ωB97X-D3(BJ) predicts that the gas-phase reaction HfI4 + Si(OCH3)(OSiH3)3 → Hf(OSi(OSiH3)3)I3 + CH3I (second reactant: a molecular model of a methoxy group; surface modeled: silica) has a length of the first reactant's hafnium–iodine bond undergoing reaction of 2.64 Å, a Mayer bond order of the first reactant's reacting hafnium–iodine bond of 1.26, a Hf partial charge in the first reactant (Hirshfeld scheme) of 0.39 e, a d(C–O) of the reacting bond in the second reactant of 1.42 Å, a Mayer's bond order for the reacting carbon-oxygen bond in the second-listed reactant of 0.87 and a Hirshfeld atomic charge q(C) in the second reactant of -0.02 e.

ωB97X-D3(BJ) gives the gas-phase reaction HfI4 + Si(OH)(CH3)(OSiH3)2 → Hf(OSi(CH3)(OSiH3)2)I3 + HI (second reactant: a molecular model of a silanol beside a methyl; surface modeled: a low-k organosilicate) a length of the first reactant's hafnium–iodine bond undergoing reaction of 2.64 Å, a Mayer bond order of the first reactant's reacting hafnium–iodine bond of 1.26, a Hf partial charge in the first reactant (Hirshfeld scheme) of 0.39 e, a d(H–O) of the reacting bond in the second reactant of 0.96 Å and a Mayer's bond order for the reacting hydrogen-oxygen bond in the second-listed reactant of 0.93.